First-principles data

Formula	System	Theory	Remark	Formation energy of the added O (relative to O2 at 0 K, uncorrected) [eV]
a shorted capacitor of polar (Pca21) Hf0.5Zr0.5O2 (001) between W(110) electrodes	8 cation planes thick, ordered alloy, bcc W strained to fit the film, abrupt single-domain model, polarization counted from cubic fluorite, polarized from bottom to top, with one added O atom between cation planes 4 and 5 from the bottom, one per 79 Å², neutral cell	RPBE on r2SCAN+rVV10 geometries	not checked against measurements	1.89